DFT results

two-atom system of uncharged Ag and Te in free space, lowest electronic state found, relative to the separate atoms
functional: scalar-relativistic LDA
remark: not checked against measurements
potential energy of interaction with the atoms 2.4 Å apart: -2.737 eV

polar orthorhombic (Pca21) Hf0.5Zr0.5O2 with Sr on 3.12% of the cation sites and compensating vacancies on 1.56% of the O sites, (001) film at -1% biaxial strain, one quasi-random Zr16Hf15SrO63 cell
functional: r2SCAN+rVV10
effective coordination number around Sr: 6.3
average bond length l<sub>av</sub> of Sr: 2.433 Å
effective coordination number around Hf: 6.7
average bond length l<sub>av</sub> of Hf: 2.121 Å
effective coordination number around Zr: 6.6
average bond length l<sub>av</sub> of Zr: 2.136 Å

gas-phase EI fragmentation pathway SnClBr + e⁻ → SnBr + Cl⁺ + 2e⁻
functional: CCSD(T)//ωB97X-D3(BJ)
remark: not checked against measurements
thermochemical threshold at 0 K: 16.76 eV

two-atom system of uncharged Ga and Se in free space, lowest electronic state found, head-on collision, by centre-of-mass energy
functional: scalar-relativistic LDA
remark: not checked against measurements
distance of closest approach r<sub>0</sub> at E = 1000 eV: 0.587 Å
distance of closest approach r<sub>0</sub> at E = 3000 eV: 0.4088 Å

bilayer MoSe<sub>2</sub> (bottom)/WSSe (top, Se-W-S going up) with stacking sequence AbA BaB, sites lettered from the bottom, anions in capitals, strained to a common lattice
functional: rev-vdW-DF2
remark: not checked against measurements; sensitive to the choice of valence shells
interlayer gap Δz between the interfacial atomic planes: 3.183 Å

otherwise clean GaN(10-10) surface, reaction C2H5* → H* + C2H4(g) (β-hydride elimination; the group's β H atom goes to a surface Ga atom that is two bonds from its site) at two bonded surface atoms (Ga-C2H5 and N-H), 1.32 nm² cell
functional: HSE06-D3(BJ)//r2SCAN+rVV10
remark: not checked against measurements
E<sub>a</sub>: 1.65 eV
reverse reaction barrier relative to the adsorbed product state: 0.20 eV
overall energy barrier including desorption (largest rise from any state to a later one): 2.39 eV

W(110) (clean surface), reaction [C2H5O]* + Hf(MeCp)2Me(OMe) → Me* + [C2H5O]Hf(MeCp)2(OMe) (Hf(MeCp)2Me(OMe) = methoxo(methyl)bis(methylcyclopentadienyl)hafnium) at a full inhibitor layer of ethanol (bound by EtOH → C2H5O* + ½ H2; 6.7 per nm²), less one molecule per cell,, 1.48 nm² cell
functional: optB88-vdW//r2SCAN+rVV10
remark: not checked against measurements; a higher saddle may lie on the way; an inhibitor lifts off the surface, over an unknown barrier; includes a rearrangement of the surface; the reference layer relaxed to a lower form; the top may be a constrained point on the way into the layer
E<sub>TS</sub> relative to the separated reactants: 1.85 eV

scandium-doped wurtzite AlN (8.33% of cation sites), stress-free, one quasi-random Al44Sc4N48 cell
functional: r2SCAN+rVV10
crystal density: 3.310 g/cm³
effective polar optical phonon frequency in the plane normal to c: 661 cm-1
effective polar phonon frequency for E ∥ c: 588 cm-1

β-silicon nitride, O<sub>N</sub>–C<sub>Si</sub> complex, charge 0, spin 1/2, on the N site with 3 Si at a mean 1.73 Å, about Cs symmetry
functional: HSE06
N↑ − N↓ summed over all C atoms: 0.64 electrons
N↑ − N↓ summed over all N atoms: 0.24 electrons
N↑ − N↓ summed over all O atoms: 0.00 electrons
N↑ − N↓ summed over all Si atoms: 0.11 electrons

hexagonal La2O3 in P-3m1, interstitial H, charge 0, spin 1/2, about D3d symmetry, nucleus: La with 7 O at 2.35 to 2.75 Å, 4.81 Å from the atom with the most spin, mean of 6 alike
functional: r2SCAN on HSE06 geometries
remark: this charge is never the stable one; the isotropic part lacks core polarization
A<sub>iso</sub>(¹³⁹La): 25.5 MHz
anisotropic ¹³⁹La hyperfine coupling constant b (A∥ = a + 2b): 3.77 MHz

anatase (titanium dioxide), K<sub>i</sub> defect
functional: DD-RSH-CAM
remark: a lower state may be missing; this method missed its lab check on levels
PL band width W(300 K) for hole capture by the 0 state: 0.73 eV

gas-phase ion-pair formation e⁻ + PH(OMe) → P(OMe)⁺ + H⁻ + e⁻
functional: PBE0-D3(BJ)//ωB97X-D3(BJ)
remark: not checked against measurements
thermochemical threshold at 0 K: 10.48 eV

adsorbed F atom (F_ad) on free-standing monolayer 1T-ZrS<sub>2</sub>
functional: rev-vdW-DF2
remark: depends on the cell's size; not checked against measurements
binding energy of the free neutral atom to the sheet (positive if bound): 3.05 eV

Si(111), with one H on each top Si atom, etch step (*Si)3SiF + HF(g) + HF(g) → (*Si)2SiF2 + *SiH + HF(g) (HF breaking the Si-Si back bond, with a second HF as the proton's relay), 1.15 nm² cell
functional: r2SCAN+rVV10
remark: not checked against measurements
co-adsorption energy of both molecules before reaction (negative if bound): -0.73 eV
reaction energy from the separated reactants to the separated products: -0.63 eV
energy of the adsorbed products relative to the separated reactants, before desorption: -0.89 eV
product desorption energy: 0.26 eV

aqueous cleavage of the Si-H bond of Si(AsH2)(SiH3)(OH)-H (a cluster model of silicon with arsenic) by F⁻, 3 further explicit waters, etchant at 1 mol/L, associative path
functional: PBE0-D3(BJ)/SMD//B3LYP-D4
remark: this method missed its lab check; in ωB97M-V/SMD it lies below a neighboring minimum, so is no barrier from that side
G(TS3, H transfer) − G(isolated reactants) at 25 °C: 54.3 kJ/mol

Ru in P63/mmc, Zr on Ru's site at the I2 stacking fault on (0001)
functional: PBEsol on r2SCAN geometries
remark: not checked against measurements
E<sub>seg</sub> at the site nearest the fault plane, negative for binding: -0.559 eV

reaction acac* → CH3C(CH)O* + CH3CO* on Ni/Si-terminated NiSi(111), acac: acetylacetonate
functional: harmonic transition-state theory on optB88-vdW//rev-vdW-DF2
remark: the same calculation in rev-vdW-DF2 missed its lab check on barriers; the barrier may be too low, as DFT didn't follow the whole path
log10(k<sub>f</sub>/s⁻¹) at 200 °C: 6.3
log10(k<sub>f</sub>/s⁻¹) at 300 °C: 7.5
log10(k<sub>f</sub>/s⁻¹) at 400 °C: 8.4
log10 of the reverse rate constant in s⁻¹ at 300 °C, per site at unit coverages: 2.5

non-crystalline In–Ga–Zn oxide with [In]:[Ga]:[Zn] = 10:1:1, In atom (bonded to 5 O; 2.81 Å from the defect) at interstitial H (charge -1; as a hydroxyl; nearest metals In at 2.6 Å, In at 2.6 Å, In at 2.8 Å, In at 2.9 Å and In at 3.0 Å)
functional: LAK on r2SCAN geometries
remark: such values missed their lab check, which had only other elements; a learned potential made the glass; it may ionize in a larger cell; metals trap two of the electrons, and in HSE06 such forms are almost never as stable as charge +1; includes a lasting rearrangement of the glass
¹¹⁵In quadrupolar coupling constant C_Q: 155 MHz

monoclinic HfO2 in P21/c, interstitial H next to interstitial H, net spin 1 μB at charge -1 and 0 μB at charge -2, in a metastable form at charge -2
functional: r2SCAN + one-dimensional multiphonon theory with HSE06 coupling
remark: one charge is never the lowest (negative U); the pair isn't bound at some charges; one vibration describes it poorly; the carrier changes its orbital on the way; from an extrapolated curve; such values missed their lab check badly, and real capture can be far faster
direct multiphonon electron capture cross-section at 300 K, charge state -1: 5.1e-18 cm²

gas-phase dissociative ionization e⁻ + SnH(NMe2)2 → Sn(NMe2)2⁺ + H + 2 e⁻
functional: B2GP-PLYP-D3(BJ)//ωB97X-D3(BJ)
remark: not checked against measurements
thermochemical threshold at 0 K: 8.09 eV

post-reaction complex in the gas-phase reaction of CH<sub>3</sub>C(O)OH with Si(OCH<sub>3</sub>)(OSiH<sub>3</sub>)<sub>3</sub> to give Si(OH)(OSiH<sub>3</sub>)<sub>3</sub> and CH<sub>3</sub>OC(CH<sub>3</sub>)O, singlet; second reactant: a molecular model of a methoxy group; surface modeled: silica
functional: ωB97M-V//ωB97X-D3(BJ)
remark: not checked against measurements
H<sub>rel</sub> (298 K, separated reactants as zero): -51.3 kJ/mol

gaseous BCl(OH), name: chloro(hydroxo)boron
functional: ωB97M-V without VV10//ωB97X-D3(BJ)
μ: 2.00 D

ruthenium-electrode stack, Ru(0001)/a-Al<sub>2</sub>O<sub>3</sub>/Ru(0001), with one oxygen vacancy, 7.5 Å from the electrode's outer plane at interface 2, in the amorphous Al2O3, at a site bonded to 3 Al, 10.5×10¹³ per cm²
functional: r2SCAN
remark: one site in one model; includes a wider rearrangement of the stack; not checked against measurements
defect formation energy at the electrode Fermi level, referenced to O<sub>2</sub> molecules: 4.40 eV
O scavenging energy, site to electrode interstitial (negative if favorable): 5.34 eV
energy to move O from this site to the nearer interface (negative if favorable): 1.25 eV

amorphous InGaZnO<sub>4</sub> (a-InGaZnO<sub>4</sub>), O atom (of a hydroxyl; neighbours Ga at 2.15 Å (which has 3 O), In at 2.30 Å (5 O), In at 2.40 Å (6 O); H at 0.973 Å; 0.97 Å from the defect) at interstitial H (charge -1; as a hydroxyl; nearest metals In at 2.5 Å, Ga at 2.6 Å, Ga at 2.7 Å, In at 2.8 Å and Ga at 2.9 Å)
functional: LAK on r2SCAN geometries
remark: such values missed their lab check; a learned potential made the glass; metals trap two of the electrons, and in HSE06 such forms are almost never as stable as charge +1
oxygen-17 quadrupolar coupling C_Q: -5.41 MHz
electric field gradient asymmetry parameter: 0.35

gas-phase negative ion formation via e⁻ + MoOBr<sub>2</sub> → MoOBr + Br⁻
functional: PBE0-D3(BJ)//ωB97X-D3(BJ)
remark: not checked against measurements
thermochemical threshold at 0 K: 0.54 eV

Ga-site-doped InGaZnO<sub>4</sub> (R3m, Al/(Al + Ga) = 4 at.%, N_Al = 4.9×10²⁰ cm⁻³), crystal with Ga and Zn in separate layers, periodic array of neutral dopants, at the undoped r2SCAN lattice, no spin-orbit coupling
functional: r2SCAN
remark: not checked against measurements
relative conduction band velocity at E<sub>F</sub> assuming one electron per dopant (doped over undoped, with the dopant-array band-folding correction): 0.99
unfolded conduction-band spectral weight at the Fermi level expected for one electron per dopant: 100 %
proportion of conduction-band wavefunction weight on Al sites at E<sub>F</sub> assuming one electron per dopant: 0.2 %
projection of the pristine host conduction band onto the atom the dopant replaces, at the Fermi energy assuming one electron per dopant: 0.6 %

non-crystalline In–Ga–Zn oxide with [In]:[Ga]:[Zn] = 4:1:1, O atom (bonded to 3 In; 3.52 Å from the defect) at an O vacancy (charge 0; the missing O was bonded to 3 In; nearest metals In at 1.5 Å, In at 1.9 Å, In at 2.9 Å, In at 3.5 Å and In at 3.7 Å)
functional: HSE06 on r2SCAN geometries
remark: such values missed their lab check; a learned potential made the glass; the structure isn't a minimum in HSE06
oxygen-17 quadrupolar coupling C_Q: 5.85 MHz

B(OH<sub>2</sub>)⁺ + F + 2e⁻ channel in electron ionization of gaseous BF(OH<sub>2</sub>)
functional: PBE0-D3(BJ)//ωB97X-D3(BJ)
remark: not checked against measurements; the neutral has a lower form
thermochemical threshold at 0 K: 13.80 eV

CdS in P63mc, P on S's site at the I2 stacking fault on (0001), charge -1
functional: PBEsol on r2SCAN geometries
remark: not checked against measurements
dopant segregation energy at the site closest to the fault plane, taken from the side of the polar fault with the lower dopant energy, negative values meaning segregation is favored: 0.022 eV
dopant segregation energy at the most favorable site near the fault, taken from the side of the polar fault with the lower dopant energy, negative values meaning segregation is favored: -0.002 eV

Pca2₁ Hf<sub>0.5</sub>Zr<sub>0.5</sub>O<sub>2</sub> with 6.25% Y on cation sites, compensated by vacancies on 1.56% of O sites, (111) film at -1% biaxial strain, one quasi-random Hf15Zr15Y2O63 cell, single domain, axis 1 the long one and 3 along the polarization as counted from fluorite
functional: r2SCAN
remark: not checked against measurements
elastic stiffness constant C<sub>11</sub>: 380 GPa
elastic stiffness constant C<sub>22</sub>: 394 GPa
elastic stiffness constant C<sub>33</sub>: 392 GPa
elastic stiffness constant C<sub>23</sub>: 134 GPa
elastic stiffness constant C<sub>13</sub>: 122 GPa
elastic stiffness constant C<sub>12</sub>: 155 GPa

BCl3 adsorbed on fluorinated bixbyite Y2O3(111), with 3.1 bridging F per nm², coverage 0.52 per nm², intact
functional: r2SCAN+rVV10
shortest interfacial Cl-Y bond, adsorbate Cl to substrate Y: 2.76 Å
shortest interfacial B-O bond, adsorbate B to substrate O: 1.39 Å
largest change in B–Cl bond distance upon adsorption: 0.281 Å

amorphous Ga-Zn oxide (Ga:Zn = 1:5), Zn atom (bonded to 4 O at 1.85 to 2.03 Å), defect-free, quenched sample 1
functional: r2SCAN with semicore states
remark: such values missed their lab check; a learned potential made the glass
⁶⁷Zn C_Q: -24.6 MHz